First-principles data

- alpha-quartz silica, vacancy–Zr complex (VSi–ZrSi), spin magnetic moments of 0 and 1 μB in charge states -2 and -3, respectively, metastable in charge state -2: r2SCAN meta-GGA (remark: it has rearranged away from the named sites; the same atoms are lower as another defect; one charge is never the lowest (negative U); an unsure charge correction) configuration-coordinate difference ΔQ between the q = -2 and q = -3 equilibrium geometries 8.36 amu^½ Å, maximum atomic displacement between charge states -2 and -3 0.86 angstrom
- baddeleyite-type hafnium oxide, S–F complex (SO–FO), q = -1, 3-fold coordinated O site, host O–Hf bond lengths 2.04–2.14 Å: r2SCAN meta-GGA (remark: such values missed their lab check, which had only other elements; the frozen core may make Hf's shifts 10 to 20% too large) initial-state ΔBE(Hf 4f) vs. defect-free crystal (single atom at r = 4.3 Å from defect center) -0.51 eV, initial-state ΔBE(Hf 4f) vs. defect-free crystal (single atom at r = 4.9 Å from defect center) -0.30 eV, initial-state ΔBE(Hf 4f) vs. defect-free crystal (single atom at r = 5.0 Å from defect center) -0.36 eV, initial-state ΔBE(Hf 4f) vs. defect-free crystal (single atom at r = 5.1 Å from defect center) -0.39 eV
- theta-alumina [C2/m], Hf–Ga complex (HfAl–GaAl), charge 0, spin 1/2, on the Al site with 4 O at a mean 1.77 Å and the Al site with 6 O at a mean 1.93 Å, about C1 symmetry, nucleus: O with 1 Al at 1.79 Å, 1 Ga at 1.87 Å and 1 Hf at 2.02 Å, 2.02 Å from the atom with the most spin: HSE06 hybrid DFT (remark: this charge is never the stable one) principal component of A(¹⁷O) with the smallest absolute value -56.7 MHz, intermediate-magnitude principal value of the ¹⁷O hyperfine tensor -57.7 MHz, principal component of A(¹⁷O) with the largest absolute value -101 MHz, core spin-polarisation contribution to A_iso(¹⁷O) 9.97 MHz